{"compound": "BaAg2Al", "space_group": "P63/mmc", "method": "r²SCAN", "reflectivity at 450 nm [%]": 50, "reflectivity at 550 nm [%]": 67, "reflectivity at 633 nm [%]": 70, "reflectivity at 650 nm [%]": 68}
{"compound": "CoSn2", "space_group": "Fm-3m", "method": "r²SCAN", "ΔH_f [eV atom⁻¹]": 0.06}
{"compound": "C13H13BrO4S", "space_group": "P-1", "method": "r2SCAN+rVV10 shifted to the HSE06 gap", "n_∞": 1.75, "ε_inf": 3.06, "refractive index n (λ = 589 nm)": 1.79, "long-wavelength birefringence": 0.291, "optical birefringence at 589 nm": 0.332, "Abbe value": 25}
{"compound": "SrCd2Br6·8H2O", "space_group": "P21212", "method": "r2SCAN+rVV10", "average electron effective mass [m0]": 0.41}
{"compound": "YFeSbO6", "space_group": "P312", "method": "r2SCAN+U", "electron effective mass in the ab plane [m0]": 3.4, "electron m* (∥ c) [m0]": 3.2}
{"compound": "TlBaSrCa2Cu3O9", "space_group": "Pm", "method": "r²SCAN", "Tl 6s orbital occupancy per atom": 0.9, "occupied Tl 6s band centre relative to E_F [eV]": -5.25, "Tl 6p orbital occupancy per atom": 0.8, "occupied Tl 6p band centre relative to E_F [eV]": -2.48, "Ba 5p orbital occupancy per atom": 5.9, "occupied Ba 5p band centre relative to E_F [eV]": -10.69}
{"compound": "BaTiV2O8", "space_group": "C2/m", "method": "r2SCAN + SOC", "valence-band spin splitting [meV]": 0.00, "valence-band linear Rashba/Dresselhaus spin-splitting coefficient [eV Å]": 0.00, "spin-splitting energy ΔE (CB) [meV]": 0.00, "spin-splitting parameter α of the conduction band [eV Å]": 0.00}
{"compound": "PtAgAu4", "space_group": "Cmc21", "method": "r²SCAN", "width of the hyperbolic region [eV]": 0.00, "average interband ε₂ between 800 and 2500 nm": 25}
{"compound": "Hf6C2ON3", "space_group": "C2/m", "method": "r²SCAN", "reflectivity at 450 nm [%]": 54, "reflectivity at 550 nm [%]": 75, "reflectivity at 633 nm [%]": 79, "reflectivity at 650 nm [%]": 80}
{"compound": "Cs3La(N3)6", "space_group": "P-1", "method": "r²SCAN", "bulk-to-shear modulus ratio": 2.84, "longitudinal acoustic velocity [km/s]": 3.14, "transverse sound velocity [km/s]": 1.54, "average sound velocity [km/s]": 1.73, "T_Debye [K]": 196, "minimum phonon thermal conductivity [W m⁻¹ K⁻¹]": 0.50}
{"compound": "Ba2Ag3InGa4", "space_group": "P-4m2", "method": "r²SCAN", "partial DOS of Ba 5d states at E_F per eV and Ba atom": 0.62, "partial DOS of Ag 4d states at E_F per eV and Ag atom": 0.074, "partial DOS of In 5s states at E_F per eV and In atom": 0.018, "partial DOS of In 5p states at E_F per eV and In atom": 0.26, "partial DOS of Ga 4s states at E_F per eV and Ga atom": 0.047, "partial DOS of Ga 4p states at E_F per eV and Ga atom": 0.67}
{"compound": "Ti2VFe", "space_group": "P4/mmm", "method": "r²SCAN", "CIELAB lightness L*": 79, "redness (a*)": 2, "b* coordinate in CIELAB colour space": 1, "C*": 3}
{"compound": "Ga2GeTe4", "space_group": "I-4", "method": "r2SCAN+rVV10", "V_zz(Ge) [×10²¹ V/m²]": 1.61, "(V_xx − V_yy)/V_zz at the Ge site": 0.00, "absolute value of the nuclear quadrupole coupling constant of germanium [MHz]": 7.62, "highest ν_NQR(Ge) [MHz]": 1.27, "V_zz(Te) [×10²¹ V/m²]": -25.8, "(V_xx − V_yy)/V_zz at the Te site": 0.59}
{"compound": "ZnMoF6", "space_group": "P-31c", "method": "r2SCAN+U", "Curie-Weiss temperature θ_CW [K]": -2.2}
{"compound": "KPbPS4", "space_group": "P21/m", "method": "r2SCAN+rVV10", "V_zz(K) [×10²¹ V/m²]": -0.87, "(V_xx − V_yy)/V_zz at the K site": 0.87, "absolute value of the nuclear quadrupole coupling constant of potassium [MHz]": 1.27, "highest ν_NQR(K) [MHz]": 0.711, "V_zz(Pb) [×10²¹ V/m²]": 15.7, "(V_xx − V_yy)/V_zz at the Pb site": 0.63}
{"compound": "Pd5HgSe", "space_group": "P4/mmm", "method": "r²SCAN", "interband ε_2 at 0.5 eV": 31, "interband ε_2 at 0.75 eV": 65, "interband ε_2 at 1 eV": 62, "interband ε_2 at 1.25 eV": 43, "interband ε_2 at 1.5 eV": 36, "interband ε_2 at 2 eV": 22}
{"compound": "ZrMnAu4", "space_group": "P4/mmm", "method": "r²SCAN", "magnetisation μ_0M [T]": 0.42, "P(E_F) [%]": 4}
{"compound": "Hf5Fe4Ni", "space_group": "P4/mmm", "method": "r²SCAN", "electronic density of states at the Fermi level N(E_F) [per eV per atom]": 0.43}
{"compound": "SrZrSi3O9", "space_group": "P-6c2", "method": "r²SCAN", "r2SCAN band gap without spin-orbit coupling [eV]": 5.36}
{"compound": "Pd14GaGe", "space_group": "Amm2", "method": "r²SCAN", "mean Bader atomic volume of palladium [Å3]": 15.3, "mean Bader atomic volume of gallium [Å3]": 11.2, "mean Bader atomic volume of germanium [Å3]": 12.7}
{"compound": "CaCr2As2", "space_group": "I4/mmm", "method": "r²SCAN", "ρλ product along the least favorable axis [×10⁻¹⁶ Ω m²]": 40.7}
{"compound": "UTeF", "space_group": "P-6m2", "method": "r²SCAN", "magnetisation μ_0M [T]": 0.50, "P(E_F) [%]": 88}
{"compound": "YAgSn", "space_group": "P-62m", "method": "HSE", "theoretical band gap [eV]": 0.00}
{"compound": "Nb2ZnIn", "space_group": "I4/mmm", "method": "r²SCAN", "ρλ product along the least favorable axis [×10⁻¹⁶ Ω m²]": 23.0}
{"compound": "Ca6Ir5Al7", "space_group": "P63/mcm", "method": "r²SCAN", "reflectivity at 450 nm [%]": 48, "reflectivity at 550 nm [%]": 45, "reflectivity at 633 nm [%]": 49, "reflectivity at 650 nm [%]": 50}
{"compound": "KNaGdNbO5", "space_group": "P4/nmm", "method": "HSE", "theoretical band gap [eV]": 4.73}
{"compound": "HfOs2 Laves phase", "method": "r²SCAN", "elastic constant C11 [GPa]": 451, "elastic constant C12 [GPa]": 219, "elastic constant C13 [GPa]": 215, "elastic constant C33 [GPa]": 411, "elastic constant C44 [GPa]": 78.8}
{"compound": "Eu2CuGe4O12", "space_group": "P-1", "method": "r2SCAN+U", "magnetic moment on the europium atom [μB]": 5.93, "magnetic moment on the copper atom [μB]": 0.73}
{"compound": "Y2VNi9", "space_group": "P4/mmm", "method": "r²SCAN", "remark": "metallic, and in good metals electrons carry most of the heat", "bulk-to-shear modulus ratio": 2.13, "longitudinal acoustic velocity [km/s]": 5.56, "transverse sound velocity [km/s]": 2.99, "average sound velocity [km/s]": 3.34, "T_Debye [K]": 424, "minimum phonon thermal conductivity [W m⁻¹ K⁻¹]": 1.2}
{"compound": "TaNiRhCu", "space_group": "I-4m2", "method": "r²SCAN", "Drude plasma energy ħΩ_p [eV]": 4.77, "root-mean-square Fermi velocity [×10⁵ m/s]": 5.09, "ρ_0 × λ [×10⁻¹⁶ Ω m²]": 11.5, "minimum plasma frequency [eV]": 4.12, "largest intraband plasma frequency [eV]": 5.85, "product of bulk resistivity and mean free path (ρ_0λ) along the optimal axis [×10⁻¹⁶ Ω m²]": 7.84}
{"compound": "Ti6AlAs2", "space_group": "P-62m", "method": "r²SCAN", "ΔH_f [eV atom⁻¹]": -0.70}
{"compound": "Ba2ZnV2O8", "space_group": "P21/c", "method": "r²SCAN", "mean Bader atomic volume of barium [Å3]": 23.7, "mean Bader atomic volume of zinc [Å3]": 10.6, "mean Bader atomic volume of vanadium [Å3]": 7.5, "mean Bader atomic volume of oxygen [Å3]": 15.6}